Simulation summary

crystal  symmetry  method  remark  result  lab value
ScTeS  C2/m  r2SCAN meta-GGA  -  formation energy per atom -1.47 eV/atom  -
HgCs$_2$Cl$_4$  Pnma  DD-r2SCANH with spin-orbit coupling  -  difference between the lowest direct and fundamental band gaps (E$_{dir}$ − E$_g$) in DD-r2SCANH 0.00 eV  -
Ba$_{31}$NaO$_{31}$Br  I4mm  PBE0  -  calculated VBM–CBM gap 4.12 eV  -
(01-13)-oriented AlTe$_3$ surface  P-3m1  r2SCAN+D4  perhaps lowered by a distortion  surface energy 0.18 J m-2  -
Ba2NiTiO6  R3m  r2SCAN meta-GGA  -  incompressibility 131 GPa  -
Ta$_8$Zr$_3$C$_7$  P-3m1  DFT (PBEsol)  -  density 12.52 g/cm^3; E$_{hull}$ (compound itself excluded from the hull) 0 meV atom⁻¹; total density of states (TDOS) at E$_F$ 0.21 per eV per atom  -
(001)-oriented W$_2$Y$_3$SbO$_{12}$ surface  P2  r2SCAN meta-GGA  -  surface energy 0.88 J m-2  -
(0001)-oriented LiSbTeO$_6$ surface  P-31c  r2SCAN meta-GGA  -  surface energy 0.21 J m-2  -
Al$_2$MgCaLi$_2$N$_4$  P2$_1$  r2SCAN meta-GGA  -  density 2.93 g/cm^3; E$_{hull}$ (compound itself excluded from the hull) 38 meV atom⁻¹; cohesive energy of the solid 4.47 eV/atom  -
Hf$_2$MgLu$_5$N$_8$  C2/m  OFR2  -  net spin moment 0.00 Bohr magnetons per atom  -
Sn  P6/mmm  r2SCAN+rVV10  -  formation energy per atom 0.08 eV/atom  Sn (grey, Fd-3m): formation enthalpy = -2.1 kJ/mol (298 K)
ThSc$_2$N$_3$  P-3m1  r2SCAN meta-GGA  -  incompressibility 184 GPa  -